DFT results

Crystal; System; Method; Remark; Result
α-cristobalite SiO2(101) with 4.9 NH2 per nm²; reaction NH2* + aniline → NHPh* + NH3, 1.63 nm² cell; ωB97M-V//r2SCAN+rVV10 with a CCSD(T) cluster correction; "not checked against measurements; the slab has a lower form; the surface is metastable, as it has a lower form"; "reaction energy from the separated reactants to the adsorbed products -0.72 eV; ΔE, separated reactants → separated products -0.30 eV; by-product desorption energy 0.42 eV"
dissociation of adsorbed SiH(CH3)3 into adsorbed Si(CH3)3 and H on Ru(0001); -; r2SCAN+rVV10//rev-vdW-DF2; not checked against measurements; reaction energy for separately adsorbed reactants and products -1.64 eV
bare Mo(110); "reaction Mo(NtBu)2(NMe2)2 → Mo(NtBu)2(NMe2)* + NMe2* (Mo(NtBu)2(NMe2)2 = bis(tert-butylimido)bis(dimethylamido)molybdenum) at a full inhibitor layer of ethanol (bound by EtOH → C2H5O* + ½ H2; 5.9 per nm²), 1.54 nm² cell"; r2SCAN+rVV10; "not checked against measurements; a product has no bond to the surface, and might desorb; the inhibitors move aside, over an unknown barrier"; reaction energy from the separated reactants to the adsorbed products 0.68 eV
reaction Ni(EtCp)* + H* → Ni* + EtCpH* on Si-terminated NiSi2(111); EtCpH: 1-ethylcyclopentadiene; optB88-vdW//rev-vdW-DF2; this method puts whole depositions too far uphill; reaction energy for separately adsorbed reactants and products 0.11 eV
bare Si(001)-2×1 surface; reaction Si2H6(g) → Si2H5* + H* (dissociative adsorption) at neighbouring atoms of two dimers in one row (bare Ge and bare Ge), 2.36 nm² slab cell; rev-vdW-DF2//r2SCAN+rVV10; "not checked against measurements; a state with two lone dangling bonds may have a lower, spin-polarized form"; reaction energy with the separated reactants as the zero of energy, to the product -1.29 eV
Ta(C2H5)(CH3)3Cl* → Ta(CH3)3Cl* + C2H5* on Al-terminated Al3Ta(110); -; RPBE//rev-vdW-DF2; this method puts whole depositions too far uphill; reaction energy for separately adsorbed reactants and products -1.24 eV
H–Si(110) (every top-layer Si singly H-terminated); reaction Si-H* + BCl3 → Si-Cl* + BHCl2, lateral cell area: 1.25 nm²; HSE06-D3(BJ)//r2SCAN+rVV10; not checked against measurements; "reaction energy from the separated reactants to the adsorbed products -0.52 eV; ΔE, separated reactants → separated products -0.26 eV; by-product desorption energy 0.26 eV"
bare W(110) slab; "reaction [C5H4N]* + Mo(CO)6 → [C5H4N]Mo(CO)5* + CO at a full inhibitor layer of pyridine (bound by pyridine → C5H4N* + ½ H2; 4.7 per nm²), less one molecule per cell,, lateral cell area: 1.48 nm²"; optB88-vdW//r2SCAN+rVV10; "not checked against measurements; other bonds change too"; ΔE, separated reactants → separated products -0.79 eV
organosilicate glass (SiCOH) with CH3/Si = 2/3 (Si27C18O45H54 model); reaction Si-O + HBr → Si-Br + H-O of one molecule with one Si-O bond, one bond selected for low ETS, r = 1.63 Å, θ(Si–O–Si) = 140°, nearest neighbors of attacked Si: 3 O and 1 C, of leaving O: 2 Si; PBE0-D3(BJ) on r2SCAN+rVV10 geometries; "the same calculation in r2SCAN+rVV10 missed its lab check on reaction energies; the glass is a bond-switching model"; net reaction energy E_rxn (reference: molecule in vacuum and empty glass matrix, negative values favorable) -0.20 eV
amorphous HfO2 surface bearing 6.7 OH groups per nm²; "reaction O-H* + Hf(MeCp)2Me(OMe) → O-Hf(MeCp)2(OMe)* + CH4 (Hf(MeCp)2Me(OMe) = methoxo(methyl)bis(methylcyclopentadienyl)hafnium) at a full inhibitor layer of trimethoxy(propyl)silane (bound by Si(nPr)(OMe)3 + H* → SiC5H13O2* + CH4O; 2.5 per nm²), less one molecule per cell,, lateral cell area: 1.19 nm²"; ωB97M-V//r2SCAN+rVV10; "not checked against measurements; one patch of a glass that a learned potential made"; "reaction energy from the separated reactants to the adsorbed products -1.45 eV; ΔE, separated reactants → separated products -1.46 eV"
Co(0001) with 4.8 I per nm² on its terrace; etch step *CoI + *I → CoI2(g) (the Co is an adatom, and takes I from the terrace), 0.84 nm² cell; rev-vdW-DF2//r2SCAN+rVV10; "not checked against measurements; another form of the site takes a further ligand with no barrier"; E_rxn to the adsorbed product (lowest-energy configuration found) -0.38 eV
reaction Ti(CH3)2(Cp)* → Ti(CH3)(Cp)* + CH3* on N/Ti-terminated TiN(100); -; RPBE//rev-vdW-DF2; this method puts whole depositions too far uphill; reaction energy for separately adsorbed reactants and products 0.40 eV
the reaction Si(CH3)3(OC(CH3)(CHC(CH3)(O)))* → Si(CH3)2(OC(CH3)(CHC(CH3)(O)))* + CH3* on Ir(111); -; r2SCAN+rVV10//rev-vdW-DF2; not checked against measurements; reaction energy for separately adsorbed reactants and products -0.83 eV
c-[CCCHCHCHCH]* + O* → c-[CCCCHCHCH]* + OH* on Rh(211); -; optB88-vdW//rev-vdW-DF2; not checked against measurements; reaction energy for separately adsorbed reactants and products 0.13 eV
the reaction Al(CH3)2ClF* + TiF3* → Ti(CH3)F3* + Al(CH3)ClF* on Al-terminated Al3Ti(110); -; optB88-vdW//rev-vdW-DF2; this method puts whole depositions too far uphill; reaction energy for separately adsorbed reactants and products -0.60 eV
Co(CH2CHCH2)(CO)2* → Co(CH2CHCH2)(CO)* + CO* on Si-terminated CoSi2(111); -; optB88-vdW//rev-vdW-DF2; this method puts whole depositions too far uphill; reaction energy for separately adsorbed reactants and products -1.01 eV
dissociation of adsorbed Al(N(CH3)3) into adsorbed Al and adsorbed N(CH3)3 on Al/Ir-terminated IrAl(110); -; optB88-vdW//rev-vdW-DF2; this method puts whole depositions too far uphill; reaction energy for separately adsorbed reactants and products 0.40 eV
FSG dielectric (SiOF) with [F] = 7 at.% (Si36F8O68); reaction Si-O + H2O → Si-OH + H-O of one molecule with one Si-O bond, attack on Si bonded to 4 O, cleaving one typical 1.62 Å bond to O that bridges 2 Si at 135°; rev-vdW-DF2 on r2SCAN+rVV10 geometries; "the same calculation in r2SCAN+rVV10 missed its lab check on reaction energies; the glass is a bond-switching model"; net reaction energy E_rxn (reference: molecule in vacuum and empty glass matrix, negative values favorable) 0.43 eV
Ti(0001) with 3.4×10¹⁴ Cl/cm² on its terrace; etch step *TiCl + *Cl → TiCl2(g) (the Ti is an adatom, and takes Cl from the terrace), lateral cell area of 1.19 nm²; RPBE//r2SCAN+rVV10; "not checked against measurements; its electronic state is in doubt; r2SCAN+rVV10's magnetism here may be an artefact"; "surface reaction energy before product desorption -0.07 eV; E_rxn to the adsorbed product (lowest-energy configuration found) -0.18 eV"
the reaction Al(CH3)2Cl2* + CoCl* → Al(CH3)Cl2* + Co(CH3)Cl* on Al/Co-terminated CoAl(110); -; rev-vdW-DF2; "this method puts whole depositions too far uphill; a bond is so stretched that an adsorbate may be little more than its pieces; a pose with a barely broken bond is lower; the program warned about an electronic state"; reaction energy for separately adsorbed reactants and products 0.44 eV